r2SCAN+D3(BJ) predicts that CSe2 (Cmce) (at 3 GPa) has an enthalpy relative to the P42/mnm structure of -38.57 meV/atom.